DFT results

compound; case; method; remark; result
bare (0001)-oriented ruthenium surface; "C atom (in C4H9S; bonded to 2 H, C and S) of reacted BuSH (split into C4H9S (on Ru) and H (on Ru)), adsorbed at a surface density of 0.99 × 10¹⁴ per cm²"; RPBE ΔSCF on r²SCAN+rVV10 geometries; "its lab check passed, but had no case like this; other products may be lower"; C 1s core-level binding energy relative to EF (calibrated against one experimental peak) 284.87 eV
bare RuAl(110); "C atom (bonded to 3 F and C; one of 2 alike) of intact adsorbed hexafluoroacetylacetone (enol), coverage 1.00 per nm²"; r²SCAN ΔSCF on r²SCAN+rVV10 geometries; its lab check passed, but had no case like this; C 1s core-level binding energy relative to EF (calibrated against one experimental peak) 291.54 eV
TiN(001)/m-HfO₂(010)/TiN(001) stack; "added C atom (bonded to 1 Ti at 2.03 Å and 3 Hf at 2.06 to 2.44 Å; 2.2 Å into the monoclinic HfO2(010) from the electrode's outer plane) at C on O's site (2.2 Å into the monoclinic HfO2(010) from the electrode's outer plane) in a stack"; LAK ΔSCF on r²SCAN geometries; "atoms' shifts narrowly missed their lab check; one small model of the interface; the stack has a lower, rebuilt form; includes a wider rearrangement of the stack; the oxide's binding energies are probably too high"; C 1s core-level binding energy referenced to EF and calibrated against one experimental peak 281.23 eV
clean NiSi(010) surface (indexed in Pnma with b as the shortest axis); C atom (bonded to H, N and C) of intact adsorbed pyridine, adsorbed at a surface density of 0.89 × 10¹⁴ per cm²; RPBE ΔSCF on r²SCAN+rVV10 geometries; "its lab check passed, but had no case like this; the thin slab distorts; the surface is metastable, as it has a lower form"; C 1s core-level binding energy relative to EF (calibrated against one experimental peak) 284.96 eV
Ir(111), with a quarter layer of O in fcc hollows (2×2); "C atom (in C3H5O; bonded to O and C, and to O of the surface) of reacted EtCOOH (split into C3H5O (on Ir and O) and OH (on Ir)), coverage 0.98 per nm²"; PBEsol ΔSCF on r²SCAN+rVV10 geometries; "its lab check passed, but had no case like this; other products may be lower"; C 1s core-level binding energy relative to EF (calibrated against one experimental peak) 286.89 eV
am-SiO₂ with a surface OH concentration of 4.1 per nm²; "C atom (in CH3O3S; bonded to 3 H and S) of the adsorbed product of the step OH* + MeSO3H → O3SMe* + H2O, adsorbed at a surface density of 0.69 × 10¹⁴ per cm²"; PBEsol ΔSCF on r²SCAN+rVV10 geometries; "its lab check passed, but had no case like this; one small patch, and a learned potential made the glass; the surface is metastable, as it has a lower form; the product may have lower forms"; C 1s XPS binding energy referred to the vacuum level of the surface before adsorption and calibrated to a single measured peak 292.01 eV
clean amorphous InGaZnO₄; "C atom (bonded to 3 H and C; 2.1 Å above the adsorbate-free surface's top heavy atom) of intact adsorbed InEt3, adsorbed at a surface density of 0.86 × 10¹⁴ per cm²"; HSE06 ΔSCF on r²SCAN+rVV10 geometries; "its lab check passed, but had no case like this; one small patch, and a learned potential made the glass; at best metastable, as a reacted form is lower"; C 1s XPS binding energy referred to the vacuum level of the surface before adsorption and calibrated to a single measured peak 290.07 eV
bare (110)-oriented molybdenum surface; "C atom (bonded to N and 2 C, and to Mo of the surface; C-N 1.40 Å, C-C 1.41 to 1.45 Å, C-surface Mo 2.19 Å) of intact adsorbed benzotriazole, adsorbed at a surface density of 0.89 × 10¹⁴ per cm²"; RPBE ΔSCF on r²SCAN+rVV10 geometries; its lab check passed, but had no case like this; C 1s core-level binding energy relative to EF (calibrated against one experimental peak) 285.38 eV
bare AlN (101̄0) substrate; C atom (bonded to 3 H and Ga, and to Al of the surface) of intact adsorbed GaMe3, adsorbed at a surface density of 1.08 × 10¹⁴ per cm²; HSE06 ΔSCF on r²SCAN+rVV10 geometries; "its lab check passed, but had no case like this; partly dissociated, with a bond stretched by over 18%; at best metastable, as a reacted form is lower"; C 1s XPS binding energy referred to the vacuum level of the surface before adsorption and calibrated to a single measured peak 288.62 eV
pristine (001) facet of C54-type TiSi₂; C atom (bonded to 3 H and C) of intact adsorbed EtSH, adsorbed at a surface density of 0.64 × 10¹⁴ per cm²; RPBE ΔSCF on r²SCAN+rVV10 geometries; "its lab check passed, but had no case like this; the thin slab distorts; the surface is metastable, as it has a lower form; the hole is probably overscreened in this small cell; a charge-transfer final state, so the main line may lie higher"; C 1s core-level binding energy relative to EF (calibrated against one experimental peak) 286.19 eV
HfO₂(1̄11) (monoclinic, clean surface); "C atom (in C4H10N; bonded to 3 H and C; one of 3 alike) of reacted SiH2(NHtBu)2 (split into C4H12NSi (on Hf and O) and C4H10N (on Hf)), adsorbed at a surface density of 0.76 × 10¹⁴ per cm²"; HSE06 ΔSCF on r²SCAN+rVV10 geometries; "its lab check passed, but had no case like this; other products may be lower"; C 1s XPS binding energy referred to the vacuum level of the surface before adsorption and calibrated to a single measured peak 289.96 eV
pristine β-Si₃N₄(0001); "C atom (bonded to H and 2 C, and to Si of the surface; C-C 1.47 to 1.57 Å, C-surface Si 1.95 Å) of intact adsorbed aniline, adsorbed at a surface density of 0.67 × 10¹⁴ per cm²"; HSE06 ΔSCF on r²SCAN+rVV10 geometries; "its lab check passed, but had no case like this; the surface is metastable, as it has a lower form"; C 1s XPS binding energy referred to the vacuum level of the surface before adsorption and calibrated to a single measured peak 290.36 eV
bare TiN (100) substrate; C atom (bonded to 2 H, C and S) of intact adsorbed BuSH, adsorbed at a surface density of 0.86 × 10¹⁴ per cm²; RPBE ΔSCF on r²SCAN+rVV10 geometries; "its lab check passed, but had no case like this; the hole is probably overscreened in this small cell"; C 1s core-level binding energy relative to EF (calibrated against one experimental peak) 286.38 eV
F-terminated amorphous Al₂O₃ (7.2 F nm⁻²); C atom (bonded to H and 2 O) of intact adsorbed HCOOH, adsorbed at a surface density of 0.90 × 10¹⁴ per cm²; HSE06 ΔSCF on r²SCAN+rVV10 geometries; "its lab check passed, but had no case like this; one small patch, and a learned potential made the glass; the surface is metastable, as it has a lower form; less sure, as electrons probably drifted into a level that the hole pulls down"; C 1s XPS binding energy referred to the vacuum level of the surface before adsorption and calibrated to a single measured peak 297.05 eV
F-terminated Si(100)-(2×1) (one F per dimer atom); "C atom (in CH3; bonded to 3 H, and to Si of the surface) of reacted GaMe3 (split into C2H6Ga (on Si) and CH3 (on Si)), adsorbed at a surface density of 0.85 × 10¹⁴ per cm²"; PBEsol ΔSCF on r²SCAN+rVV10 geometries; "its lab check passed, but had no case like this; other products may be lower"; C 1s XPS binding energy referred to the vacuum level of the surface before adsorption and calibrated to a single measured peak 289.63 eV
bare NiAl(110); "C atom (in CH3Zn; bonded to 3 H and Zn) of reacted ZnMe2 (split into CH3Zn (on Al and Ni) and CH3 (on Al and Ni)), coverage 1.08 per nm²"; r²SCAN ΔSCF on r²SCAN+rVV10 geometries; "its lab check passed, but had no case like this; other products may be lower; the hole is probably overscreened in this small cell"; C 1s core-level binding energy relative to EF (calibrated against one experimental peak) 283.17 eV
hydroxyl-covered monoclinic ZrO₂(1̄11) with a bridging OH density of 4.5 × 10¹⁴ cm⁻²; "C atom (in C6H6N; bonded to H and 2 C, and to Zr of the surface) of the adsorbed product of the step OH* + aniline → NHPh* + H2O, adsorbed at a surface density of 0.75 × 10¹⁴ per cm²"; HSE06 ΔSCF on r²SCAN+rVV10 geometries; "its lab check passed, but had no case like this; the product may have lower forms"; C 1s XPS binding energy referred to the vacuum level of the surface before adsorption and calibrated to a single measured peak 288.51 eV
gaseous 1-dimethylamino-2-propanol (Hdmap); C atom (bonded to 2 H, N and C), one molecule in free space; r²SCAN ΔSCF on r²SCAN+rVV10 geometries; -; "C 1s binding energy (referenced to the vacuum level, calibrated to one measured line) 291.22 eV; ΔBE(C 1s) vs. gas-phase CH₄ (reference C bonded to 4 H) 0.38 eV; ΔBE_initial(C 1s) vs. C bonded to 4 H in CH₄(g) 1.28 eV; final-state effect on the C 1s core-electron binding energy shift from C bonded to 4 H in gaseous CH₄ -0.90 eV"
bare GaN (101̄0) substrate; "C atom (in C2H5O; bonded to 3 H and C) of reacted EtOH (split into C2H5O (on Ga) and H (on N)), adsorbed at a surface density of 1.01 × 10¹⁴ per cm²"; PBEsol ΔSCF on r²SCAN+rVV10 geometries; "its lab check passed, but had no case like this; other products may be lower"; C 1s XPS binding energy referred to the vacuum level of the surface before adsorption and calibrated to a single measured peak 289.42 eV
bare Rh(111); "C atom (in C6H18HfN3; bonded to 3 H and N; C-N 1.47 Å; one of 5 alike) of the adsorbed product of the step Hf(NMe2)4 → Hf(NMe2)3* + NMe2*, coverage 1.01 per nm²"; r²SCAN ΔSCF on r²SCAN+rVV10 geometries; "its lab check passed, but had no case like this; the product may have lower forms"; C 1s core-level binding energy relative to EF (calibrated against one experimental peak) 285.38 eV
gaseous 1,3-butadiene; "C atom (bonded to H and 2 C; one of 2 alike), isolated molecule"; PBEsol ΔSCF on r²SCAN+rVV10 geometries; -; "C 1s binding energy (referenced to the vacuum level, calibrated to one measured line) 290.89 eV; ΔBE(C 1s) vs. gas-phase CH₄ (reference C bonded to 4 H) 0.05 eV"
bare (110)-oriented tungsten surface; "C atom (in C8H10O2Ru; bonded to O and Ru, and to 3 W of the surface) of the adsorbed product of the step Ru(dmbd)(CO)3 → Ru(dmbd)(CO)2* + CO* (dmbd = 2,3-dimethylbutadiene), adsorbed at a surface density of 0.88 × 10¹⁴ per cm²"; RPBE ΔSCF on r²SCAN+rVV10 geometries; "its lab check passed, but had no case like this; the product may have lower forms"; C 1s core-level binding energy relative to EF (calibrated against one experimental peak) 284.59 eV
gaseous 1-isopropylcyclopentadiene (iPrCpH); "C atom (bonded to 3 H and C; one of 2 alike), isolated molecule"; HSE06 ΔSCF on r²SCAN+rVV10 geometries; -; "C 1s binding energy (referenced to the vacuum level, calibrated to one measured line) 290.35 eV; ΔBE(C 1s) vs. gas-phase CH₄ (reference C bonded to 4 H) -0.49 eV"
gaseous (tert-butylimido)tris(ethylmethylamido)tantalum (Ta(NtBu)(NEtMe)3); "C atom (bonded to 3 H and C; C-C 1.53 Å; one of 3 alike), one molecule in free space"; RPBE ΔSCF on r²SCAN+rVV10 geometries; its lab check passed, but lacked some of these elements; "C 1s binding energy (referenced to the vacuum level, calibrated to one measured line) 289.66 eV; ΔBE(C 1s) vs. gas-phase CH₄ (reference C bonded to 4 H) -1.18 eV"